DFT results

crystal  space group  case  method  remark  density of states within about 0.2 eV of the Fermi energy [states/eV per atom]
Sc₂FeAl₄Ge₂  No. 139  (101) slab, 7.8 Å film  r2SCAN+rVV10  -  0.551
Au5Ag4  I4/mmm  (100) surface, 13.0 Å film  r²SCAN  doubtful  0.213
Y2NiN2  I4/mmm  (001) surface, 11.9 Å film  LDA  -  0.388
MgHfPtZn  No. 216  (110) slab, 6.8 Å film  LDA  -  0.701
LaScAgGa  No. 216  (110) slab, 12.6 Å film  r2SCAN+SOC  -  0.776
YAl  No. 221  (110) slab, 12.6 Å film  PBEsol  -  0.522
Au₃CuIn  No. 14  (110) slab, 8.7 Å film  LDA  -  0.311
V₂RhGa  No. 139  (100) slab, 4.1 Å film  r²SCAN  doubtful: the average over energy may be far from the value at the Fermi level itself, and can even change the other way  0.793